We ran DFT (PBEsol) on TiIn2AlO6 [R3] and found that its density of states within about 0.2 eV of the Fermi energy is 0.393 states/eV per atom, its spin polarization near the Fermi level is 81.00 % and its highest spin magnetic moment among all atomic sites is 0.419 μ_B.
We ran DFT (PBEsol) on NiCoP [P4/nmm] (biaxially strained by +3% in the (100) plane) and found that its E_strain is 18.54 meV/atom and its mean in-plane normal stress in the tension-positive convention is 8.943 GPa.
We ran r2SCAN meta-GGA on Pt₆MnCd₅ [Immm] and found that its net magnetization is 0.38 μ_B/atom.
When C5H4N2O2 [P21/m] is calculated with r2SCAN+D3(BJ), the minimum first-shell coordination distance d_min of O is 1.042 Å and the longest O bond length in the first coordination shell is 1.220 Å.